crystal; symmetry; case; theory; result
tetragonal SrTiN2; No. 129; (100) slab, 17.3 Å slab; r2SCAN+SOC; ionization energy 3.56 eV
orthorhombic Zr2Ru3PdSi3; No. 38; (010) slab, 21.7 Å slab; HSE12s; density of states within about 0.2 eV of the Fermi energy 0.412 states/eV per atom